First-principles data

With HSE06 ΔSCF on r2SCAN geometries, we obtain for a vacancy of Zn next to interstitial H in InGaZnO4 (space group P2/m) (Ga and Zn ordered in rows, charge -1, atom: O with 1 H at 0.98 Å and 3 In at 2.22 to 2.23 Å, 1.0 Å from the defect) (remark: such values missed their lab check) an O 1s XPS chemical shift vs. the equivalent site in the defect-free crystal of 1.41 eV and an O 1s BE shift referenced to the mean over O sites in the pristine host of 1.18 eV.